## Al(N(CH3)2)(C2H5)2 adsorbed on Al-terminated Al3Ta(110)
detailed balance with unit sticking on rev-vdW-DF2 results
remark: this method missed its lab check on binding energies; some starts fell apart, so it may be short-lived
log10 of the desorption rate constant in s⁻¹ (200 °C): -1.8
log10 of the desorption rate constant in s⁻¹ (300 °C): 2.0
log10 of the desorption rate constant in s⁻¹ (400 °C): 4.6

## AlBr3 on the Al/Sc-terminated (111) surface of Al3Sc
detailed balance with unit sticking on r²SCAN+rVV10//rev-vdW-DF2 results
remark: the same calculation in rev-vdW-DF2 missed its lab check on binding energies
log10 of the desorption rate constant in s⁻¹ (200 °C): -5.2
log10 of the desorption rate constant in s⁻¹ (300 °C): -1.5
log10 of the desorption rate constant in s⁻¹ (400 °C): 1.1

## CHCCHCHCHO/Mo(110)
detailed balance with unit sticking on rev-vdW-DF2 results
remark: this method missed its lab check on binding energies
log10 of the desorption rate constant in s⁻¹ (200 °C): -45.7
log10 of the desorption rate constant in s⁻¹ (300 °C): -34.1
log10 of the desorption rate constant in s⁻¹ (400 °C): -26.0

## SiClF3 on the Si/Ti-terminated (0001) surface of Ti5Si3
detailed balance with unit sticking on r²SCAN+rVV10//rev-vdW-DF2 results
remark: the same calculation in rev-vdW-DF2 missed its lab check on binding energies; run without spin, with rev-vdW-DF2's change with spin added; the program warned about an electronic state; some starts fell apart, so it may be short-lived
log10 of the desorption rate constant in s⁻¹ (200 °C): -3.5
log10 of the desorption rate constant in s⁻¹ (300 °C): 0.0
log10 of the desorption rate constant in s⁻¹ (400 °C): 2.5

## Ir(MeCp)(cod) adsorbed on Ir(211), cod: 1,5-cyclooctadiene
detailed balance with unit sticking on r²SCAN+rVV10//rev-vdW-DF2 results
remark: the same calculation in rev-vdW-DF2 missed its lab check on binding energies
log10 of the desorption rate constant in s⁻¹ (200 °C): -34.6
log10 of the desorption rate constant in s⁻¹ (300 °C): -25.1
log10 of the desorption rate constant in s⁻¹ (400 °C): -18.4

## BH2F/W(110)
detailed balance with unit sticking on rev-vdW-DF2 results
remark: this method missed its lab check on binding energies
log10 of the desorption rate constant in s⁻¹ (200 °C): -6.4
log10 of the desorption rate constant in s⁻¹ (300 °C): -2.3
log10 of the desorption rate constant in s⁻¹ (400 °C): 0.5

## SiCl3CH3 adsorbed on Si-terminated C49-TiSi2(021) (axes a < c < b)
detailed balance with unit sticking on r²SCAN+rVV10//rev-vdW-DF2 results
remark: the same calculation in rev-vdW-DF2 missed its lab check on binding energies
log10 of the desorption rate constant in s⁻¹ (200 °C): 12.5
log10 of the desorption rate constant in s⁻¹ (300 °C): 13.0
log10 of the desorption rate constant in s⁻¹ (400 °C): 13.4

## CH3 adsorbed on Ru(10-11)
detailed balance with unit sticking on rev-vdW-DF2 results
remark: this method missed its lab check on binding energies
log10 of the desorption rate constant in s⁻¹ (200 °C): -11.1
log10 of the desorption rate constant in s⁻¹ (300 °C): -6.3
log10 of the desorption rate constant in s⁻¹ (400 °C): -2.9

## Si2H6 on the Ni/Si-terminated (111) surface of NiSi
detailed balance with unit sticking on rev-vdW-DF2 results
remark: this method missed its lab check on binding energies; some starts fell apart, so it may be short-lived
log10 of the desorption rate constant in s⁻¹ (200 °C): 12.2
log10 of the desorption rate constant in s⁻¹ (300 °C): 12.9
log10 of the desorption rate constant in s⁻¹ (400 °C): 13.4

## RhAl(110) slab with Al/Rh termination carrying adsorbed Al(CH3CH(CH2)CH3)Cl2
detailed balance with unit sticking on rev-vdW-DF2 results
remark: this method missed its lab check on binding energies
log10 of the desorption rate constant in s⁻¹ (200 °C): -3.2
log10 of the desorption rate constant in s⁻¹ (300 °C): 0.5
log10 of the desorption rate constant in s⁻¹ (400 °C): 3.0

## SiH2I2 adsorbate on a Mo/Si-terminated (110) slab of tetragonal MoSi2
detailed balance with unit sticking on RPBE//rev-vdW-DF2 results
remark: the same calculation in rev-vdW-DF2 missed its lab check on binding energies
log10 of the desorption rate constant in s⁻¹ (200 °C): 2.1
log10 of the desorption rate constant in s⁻¹ (300 °C): 4.7
log10 of the desorption rate constant in s⁻¹ (400 °C): 6.4

## SiHI3 adsorbed on RhSi(011) (MnP type, b < a < c setting) with Si termination
detailed balance with unit sticking on optB88-vdW//rev-vdW-DF2 results
remark: the same calculation in rev-vdW-DF2 missed its lab check on binding energies; some starts fell apart, so it may be short-lived
log10 of the desorption rate constant in s⁻¹ (200 °C): 7.4
log10 of the desorption rate constant in s⁻¹ (300 °C): 9.0
log10 of the desorption rate constant in s⁻¹ (400 °C): 10.2

## CH3NCH2 on the Co/Si-terminated (100) surface of CoSi
detailed balance with unit sticking on r²SCAN+rVV10//rev-vdW-DF2 results
remark: the same calculation in rev-vdW-DF2 missed its lab check on binding energies; the slab's lower magnetic state isn't used
log10 of the desorption rate constant in s⁻¹ (200 °C): -3.5
log10 of the desorption rate constant in s⁻¹ (300 °C): 0.2
log10 of the desorption rate constant in s⁻¹ (400 °C): 2.8

## CO/Mo3Si(110) (Si-terminated)
detailed balance with unit sticking on optB88-vdW//rev-vdW-DF2 results
remark: the same calculation in rev-vdW-DF2 missed its lab check on binding energies
log10 of the desorption rate constant in s⁻¹ (200 °C): -1.1
log10 of the desorption rate constant in s⁻¹ (300 °C): 1.8
log10 of the desorption rate constant in s⁻¹ (400 °C): 3.8

## SiH3N(CH3)2* on Si-terminated IrSi(011) (setting with b < a < c)
detailed balance with unit sticking on rev-vdW-DF2 results
remark: this method missed its lab check on binding energies; a pose with a barely broken bond is lower; some starts fell apart, so it may be short-lived
log10 of the desorption rate constant in s⁻¹ (200 °C): 2.9
log10 of the desorption rate constant in s⁻¹ (300 °C): 5.5
log10 of the desorption rate constant in s⁻¹ (400 °C): 7.2

## cyclo[C(CH2CH3)(SiCl3)CHCHCHCH] adsorbed on Ru/Si-terminated CsCl-type RuSi(110)
detailed balance with unit sticking on optB88-vdW//rev-vdW-DF2 results
remark: the same calculation in rev-vdW-DF2 missed its lab check on binding energies
log10 of the desorption rate constant in s⁻¹ (200 °C): 10.0
log10 of the desorption rate constant in s⁻¹ (300 °C): 11.6
log10 of the desorption rate constant in s⁻¹ (400 °C): 12.7

## Al(C2H5)F2/Al3Ti(110) (Al-terminated)
detailed balance with unit sticking on optB88-vdW//rev-vdW-DF2 results
remark: the same calculation in rev-vdW-DF2 missed its lab check on binding energies
log10 of the desorption rate constant in s⁻¹ (200 °C): -2.2
log10 of the desorption rate constant in s⁻¹ (300 °C): 1.2
log10 of the desorption rate constant in s⁻¹ (400 °C): 3.7

## SiCl3N(CH3)2 adsorbed on Co/Si-terminated CoSi2(110)
detailed balance with unit sticking on r²SCAN+rVV10//rev-vdW-DF2 results
remark: the same calculation in rev-vdW-DF2 missed its lab check on binding energies
log10 of the desorption rate constant in s⁻¹ (200 °C): 9.5
log10 of the desorption rate constant in s⁻¹ (300 °C): 10.8
log10 of the desorption rate constant in s⁻¹ (400 °C): 11.7

## Rh(CH2CHCHCH2)Cp adsorbed on Rh(211)
detailed balance with unit sticking on r²SCAN+rVV10//rev-vdW-DF2 results
remark: the same calculation in rev-vdW-DF2 missed its lab check on binding energies; the slab's lower magnetic state isn't used
log10 of the desorption rate constant in s⁻¹ (200 °C): -29.4
log10 of the desorption rate constant in s⁻¹ (300 °C): -21.2
log10 of the desorption rate constant in s⁻¹ (400 °C): -15.5

## CHCCHO/Cu(111)
detailed balance with unit sticking on r²SCAN+rVV10//rev-vdW-DF2 results
remark: the same calculation in rev-vdW-DF2 missed its lab check on binding energies
log10 of the desorption rate constant in s⁻¹ (200 °C): -5.9
log10 of the desorption rate constant in s⁻¹ (300 °C): -1.7
log10 of the desorption rate constant in s⁻¹ (400 °C): 1.2

## CH3CHO/RuAl(100) (Al-terminated)
detailed balance with unit sticking on rev-vdW-DF2 results
remark: this method missed its lab check on binding energies
log10 of the desorption rate constant in s⁻¹ (200 °C): 0.3
log10 of the desorption rate constant in s⁻¹ (300 °C): 3.3
log10 of the desorption rate constant in s⁻¹ (400 °C): 5.4

## CH4 adsorbed on Al-terminated γ-TiAl(110)
detailed balance with unit sticking on r²SCAN+rVV10//rev-vdW-DF2 results
remark: the same calculation in rev-vdW-DF2 missed its lab check on binding energies; the slab's lower magnetic state isn't used
log10 of the desorption rate constant in s⁻¹ (200 °C): 11.5
log10 of the desorption rate constant in s⁻¹ (300 °C): 11.6
log10 of the desorption rate constant in s⁻¹ (400 °C): 11.5

## SiI3N(CH3)2* on Si-terminated t-WSi2(112)
detailed balance with unit sticking on rev-vdW-DF2 results
remark: this method missed its lab check on binding energies
log10 of the desorption rate constant in s⁻¹ (200 °C): 7.1
log10 of the desorption rate constant in s⁻¹ (300 °C): 9.1
log10 of the desorption rate constant in s⁻¹ (400 °C): 10.6

## CpH* on IrAl(110) (Al/Ir termination)
detailed balance with unit sticking on r²SCAN+rVV10//rev-vdW-DF2 results
remark: the same calculation in rev-vdW-DF2 missed its lab check on binding energies
log10 of the desorption rate constant in s⁻¹ (200 °C): -6.8
log10 of the desorption rate constant in s⁻¹ (300 °C): -2.4
log10 of the desorption rate constant in s⁻¹ (400 °C): 0.6

## Nb(N(CH3)2)5(ads) on NbSi2(10-12) (Si termination)
detailed balance with unit sticking on optB88-vdW//rev-vdW-DF2 results
remark: the same calculation in rev-vdW-DF2 missed its lab check on binding energies
log10 of the desorption rate constant in s⁻¹ (200 °C): 6.5
log10 of the desorption rate constant in s⁻¹ (300 °C): 8.5
log10 of the desorption rate constant in s⁻¹ (400 °C): 9.9

## CH3OH/NiSi2(111) (Si-terminated)
detailed balance with unit sticking on rev-vdW-DF2 results
remark: this method missed its lab check on binding energies
log10 of the desorption rate constant in s⁻¹ (200 °C): 11.6
log10 of the desorption rate constant in s⁻¹ (300 °C): 12.3
log10 of the desorption rate constant in s⁻¹ (400 °C): 12.8

## HCOOH/Co(0001)
detailed balance with unit sticking on r²SCAN+rVV10//rev-vdW-DF2 results
remark: the same calculation in rev-vdW-DF2 missed its lab check on binding energies
log10 of the desorption rate constant in s⁻¹ (200 °C): 8.3
log10 of the desorption rate constant in s⁻¹ (300 °C): 9.6
log10 of the desorption rate constant in s⁻¹ (400 °C): 10.6

## SiH2I2/TaSi2(10-12) (Si-terminated)
detailed balance with unit sticking on optB88-vdW//rev-vdW-DF2 results
remark: the same calculation in rev-vdW-DF2 missed its lab check on binding energies; some starts fell apart, so it may be short-lived
log10 of the desorption rate constant in s⁻¹ (200 °C): 5.2
log10 of the desorption rate constant in s⁻¹ (300 °C): 7.2
log10 of the desorption rate constant in s⁻¹ (400 °C): 8.5

## CH3Cl adsorption on Ni-terminated δ-Ni2Si(100), axes ordered b < a < c
detailed balance with unit sticking on r²SCAN+rVV10//rev-vdW-DF2 results
remark: the same calculation in rev-vdW-DF2 missed its lab check on binding energies
log10 of the desorption rate constant in s⁻¹ (200 °C): 6.1
log10 of the desorption rate constant in s⁻¹ (300 °C): 7.6
log10 of the desorption rate constant in s⁻¹ (400 °C): 8.6

## C2H4 on the Al/Co-terminated (110) surface of CoAl
detailed balance with unit sticking on rev-vdW-DF2 results
remark: this method missed its lab check on binding energies
log10 of the desorption rate constant in s⁻¹ (200 °C): 2.4
log10 of the desorption rate constant in s⁻¹ (300 °C): 5.0
log10 of the desorption rate constant in s⁻¹ (400 °C): 6.7